Simulation summary

BaAg2Ga3 (P6/mmm) | rMGGAC | density of states within about 0.2 eV of the Fermi energy 0.321 states/eV per atom
1T-hafnium ditelluride (P-3m1), uniaxial strain ε = -0.8% along [11-20] | OFR2 | density of states within about 0.2 eV of the Fermi energy 0.212 states/eV per atom | mean magnitude of the group velocity on the Fermi surface 3.827 10⁵ m/s
CsFe2Sb2 (I4/mmm) | r2SCAN | density of states within about 0.2 eV of the Fermi energy 0.556 states/eV per atom | spin polarisation near the Fermi level -28.50 % | maximum site-projected spin moment 2.731 μ_B
TiNb2 (Cmcm), -1% biaxial strain parallel to (100) | HSE06 | density of states within about 0.2 eV of the Fermi energy 1.010 states/eV per atom | strain energy 2.809 meV per atom | ⟨σ_∥⟩ (tension positive) -2.409 GPa
Hf2Rh3 (Immm), constrained to the V2Rh3 lattice | r2SCAN | density of states within about 0.2 eV of the Fermi energy 0.529 states/eV per atom
Nb2V2C3 (C2/m) | PBEsol | density of states within about 0.2 eV of the Fermi energy 0.518 states/eV per atom | polycrystalline shear modulus in the Voigt-Reuss-Hill approximation 147.5 GPa | VRH Young's modulus 367.4 GPa | ν (Hill average) 0.245 | longitudinal sound velocity v_l (polycrystalline) 7.975 km s⁻¹ | aggregate shear-wave velocity V_S 4.634 km s⁻¹
Pb6SiGeO2 (P4/mmm) | BEEF-vdW (remark: doubtful) | density of states within about 0.2 eV of the Fermi energy 0.220 states/eV per atom
AlTaNi2 (P4/mmm) | HSE06 | density of states within about 0.2 eV of the Fermi energy 0.491 states/eV per atom
LiZr4TiGe4 (P4/m) | LDA (VWN) | density of states within about 0.2 eV of the Fermi energy 0.528 states/eV per atom
TaPtS2Se2 (Pm) | OFR2 | density of states within about 0.2 eV of the Fermi energy 0.530 states/eV per atom
Ru4Zn3Sn (I4/mmm) | r2SCAN | density of states within about 0.2 eV of the Fermi energy 1.343 states/eV per atom
V3Pt5 (P4/mmm) | PBEsol+SOC | density of states within about 0.2 eV of the Fermi energy 0.791 states/eV per atom
RbVOI4 (C2/m) | optB88-vdW | density of states within about 0.2 eV of the Fermi energy 0.586 states/eV per atom | spin polarisation near the Fermi level 33.64 % | maximum site-projected spin moment 1.029 μ_B
CrMn2Pd (Fm-3m) | r2SCAN | density of states within about 0.2 eV of the Fermi energy 0.769 states/eV per atom | mean magnitude of the group velocity on the Fermi surface 2.537 10⁵ m/s | spin polarisation near the Fermi level -9.55 % | maximum site-projected spin moment 4.048 μ_B
W2Ru7Ir (P3m1) | HSE06 | density of states within about 0.2 eV of the Fermi energy 0.641 states/eV per atom
Pd2MnGa (Fm-3m), under an applied pressure of 5 GPa | WC | density of states within about 0.2 eV of the Fermi energy 0.456 states/eV per atom | mean magnitude of the group velocity on the Fermi surface 6.851 10⁵ m/s | spin polarisation near the Fermi level -18.83 % | maximum site-projected spin moment 4.099 μ_B
Ba6CdBiSb (P-6) | PBEsol | density of states within about 0.2 eV of the Fermi energy 0.718 states/eV per atom
PtAu5 (P-62m), -3% [1-100] uniaxial strain, lateral dimensions fixed | SOGGA | density of states within about 0.2 eV of the Fermi energy 0.334 states/eV per atom
V3Mo5 (Im-3m) | HSE06 | density of states within about 0.2 eV of the Fermi energy 0.386 states/eV per atom
Au4Pt3 (Imm2) | PBEsol | density of states within about 0.2 eV of the Fermi energy 0.767 states/eV per atom
Co2AlSn2 (P-3m1), +2% biaxial strain in (10-10), no Poisson relaxation | r2SCAN | density of states within about 0.2 eV of the Fermi energy 0.354 states/eV per atom | strain energy 12.28 meV per atom | ⟨σ_∥⟩ (tension positive) 5.903 GPa
Rh4NiCu (P3m1), -0.8% uniaxial strain along [0001] | SCAN+rVV10 | density of states within about 0.2 eV of the Fermi energy 1.181 states/eV per atom | spin polarisation near the Fermi level -3.69 % | maximum site-projected spin moment 1.004 μ_B
Pt2SiGe2 (R3m) | OFR2 | density of states within about 0.2 eV of the Fermi energy 0.409 states/eV per atom
AuIn2 (Fm-3m), +3.6% shear strain between [001] and [110] | OFR2 (remark: doubtful: the k-mesh, or the interpolation on it, may be too coarse) | density of states within about 0.2 eV of the Fermi energy 0.346 states/eV per atom | mean magnitude of the group velocity on the Fermi surface 11.27 10⁵ m/s
NbPt (R-3m) | r2SCAN | density of states within about 0.2 eV of the Fermi energy 0.740 states/eV per atom | polycrystalline shear modulus in the Voigt-Reuss-Hill approximation 79.31 GPa | VRH Young's modulus 213.5 GPa | structural energy difference relative to the Pmma form 324.9 meV per atom | ν (Hill average) 0.346 | longitudinal sound velocity v_l (polycrystalline) 4.802 km s⁻¹
FeMnO3 (P21/m) | AM05 | density of states within about 0.2 eV of the Fermi energy 0.402 states/eV per atom | spin polarisation near the Fermi level -97.35 % | maximum site-projected spin moment 3.656 μ_B
Mo2ReS4Se2 (Cm) | r2SCAN+D3(BJ) (remark: doubtful: the average over energy may be far from the value at the Fermi level itself, and can even change the other way) | density of states within about 0.2 eV of the Fermi energy 0.553 states/eV per atom
HgInAs (C2/m) | LDA | density of states within about 0.2 eV of the Fermi energy 0.336 states/eV per atom
LuBiO2 (R-3m), +1.5% uniaxial strain along [0001] | r2SCAN | density of states within about 0.2 eV of the Fermi energy 0.116 states/eV per atom | strain energy 2.845 meV per atom | σ (uniaxial, tension positive) 3.623 GPa
Yb2AgAuIn4 (Amm2) | SCAN (remark: doubtful) | density of states within about 0.2 eV of the Fermi energy 0.308 states/eV per atom
Ag2CuAl2 (I4/mmm) | PBEsol | density of states within about 0.2 eV of the Fermi energy 0.282 states/eV per atom
CrTe2F (R-3m) | WC | density of states within about 0.2 eV of the Fermi energy 0.555 states/eV per atom | mean magnitude of the group velocity on the Fermi surface 3.470 10⁵ m/s | spin polarisation near the Fermi level 31.43 % | maximum site-projected spin moment 2.566 μ_B